Computed values

InGaZnO4 with an amorphous structure, Zn atom (bonded to 3 O and 1 H; to 4 O without the defect; 1.79 Å from the defect) at interstitial H (charge -1; as H on metal; nearest metals Ga at 1.7 Å, Zn at 1.8 Å, Ga at 2.9 Å, Zn at 2.9 Å and Ga at 3.2 Å) by r2SCAN (remark: such values missed their lab check; a learned potential made the glass; usually not the lowest form at this charge) => C_Q (e²qQ/h) of ⁶⁷Zn 24.2 MHz, ηQ 0.67